Calculated properties

We ran HSE06 hybrid DFT on tetragonal CdBe4Te5 (cadmium beryllium telluride) (I-4) and found that its calculated smallest valence-to-conduction band separation at the same k-point is 3.32 eV and its calculated Eg^SOC is 2.57 eV.
We ran r2SCAN meta-GGA on Cu2CdGeSe2S2 (C2) and found that its formation energy per atom is -0.47 eV/atom.